TiCo4Pt [F-43m], ε_biax = -1% in the (111) plane by EAM (force field) → energy relative to the unstrained cell 2.735 meV/atom, mean in-plane stress, positive in tension -3.545 GPa
CuHg2GaTe4 [I-4] by r²SCAN (remark: without LO-TO splitting) → highest zone-center phonon 204 cm⁻¹
AuH4WNTe4 [I-4] by SCAN+rVV10 → formation energy -0.12 eV per atom
Lu5BiSe4 [Immm] by HLE17 → calculated band gap 0.00 eV
PbTiTeO6 [P-6c2] by HSE06 → calculated band gap 2.88 eV
Rb2CuBr7 [I4/mmm] by HSE06 → density 3.686 g/cm³, mean distance to the nearest neighbour 2.714 Å, lattice constant a 7.924 Å, lattice constant c 11.39 Å, mean distance from the Cu site to its 4 nearest neighbours 2.327 Å
InGaB2P4 [C2], C2 atomic arrangement by PET-OMat-S (machine-learned potential) → bulk modulus 99 GPa
Ga2O6BrCl [R3m] by PBEsol → elastic constant C13 7.86 GPa, elastic constant C33 15.68 GPa, elastic constant C44 7.95 GPa, Poisson's ratio (Hill average) 0.245, longitudinal speed of sound in a polycrystal 2.914 km/s, transverse speed of sound in a polycrystal 1.692 km/s
Cu6Sn2BiSb [P-6m2] by rSCAN → formation energy 0.23 eV per atom
CaSn2Te3 [P-3m1] by BEEF-vdW (remark: without LO-TO splitting) → highest zone-center phonon 175 cm⁻¹
Sc2InSbO6 [R3], at the lattice parameters of Sc2BiSbO6 by HSE06 → calculated smallest direct gap 3.238 eV
Cr2NiAg [P4/mmm] by PBEsol → Young's modulus (Hill average) 215.4 GPa, highest zone-centre vibration of the computed cell 278.2 cm⁻¹, Poisson's ratio (Hill average) 0.268
FeRuPt4Ni4 [P4mm] by HSE12s (remark: doubtful) → volume 13.8 Å³ per atom
InGe2Te3 [Immm], ε_biax = -1.5% in the (001) plane by PET-OMat-S (machine-learned potential) → volume 28.0 Å³ per atom
NiFe3O6 [Cmmm], -3% uniaxial strain along [001] by PBEsol (remark: doubtful) → energy relative to the unstrained cell 6.899 meV/atom, uniaxial stress, positive in tension -8.346 GPa
Co7Ag [Fmm2], ε_biax = +2% in the (001) plane by PBEsol → magnetic moment 1.41 μB per atom